{"formula": "Co5Ag6Ir", "sg": "P3m1", "xc": "PET-OMat-S (machine-learned potential)", "formation energy [eV per atom]": 0.3}
{"formula": "InSi₂TaO₈", "sg": "#119", "xc": "SevenNet-0 (machine-learned potential)", "formation energy [eV per atom]": -2.5}